DFT results

With r²SCAN ΔSCF, we obtain for a Zn atom (neighbours O at 1.94, 1.95, 1.95 and 2.26 Å; nearest metal Zn at 3.15 Å; 2.22 Å from the defect) at an O vacancy (charge +2; the missing O was bonded to 2 Ga and 1 Zn; nearest metals Ga at 2.1 Å, Zn at 2.2 Å, Ga at 2.6 Å, Zn at 3.0 Å and In at 3.2 Å) in non-crystalline InGaZnO₄ (remark: not checked against measurements; a learned potential made the glass; without the cell's charged background, about 0.2 eV higher per unit of positive charge) a Zn 2p core-level binding energy shift relative to the Zn average in the defect-free film of 0.01 eV.